{"formula": "Cs4Ti3Cl10", "sg": "Cmce", "case": "element: Ti", "xc": "r2SCAN+U+V", "mean U_LR (r2SCAN) [eV]": 4.51, "metal–ligand ⟨V⟩ (LR, r2SCAN) [eV]": 0.30}
{"formula": "Mo2O5", "sg": "Pmmn", "case": "element: Mo", "xc": "r2SCAN+U+V", "mean U_LR (r2SCAN) [eV]": 4.61, "metal–ligand ⟨V⟩ (LR, r2SCAN) [eV]": 1.51}
{"formula": "cobalt vanadium fluoride (Co2VF6)", "sg": "No. 136", "case": "element: Co", "xc": "r2SCAN+U+V", "mean U_LR (r2SCAN) [eV]": 6.12, "metal–ligand ⟨V⟩ (LR, r2SCAN) [eV]": 0.91}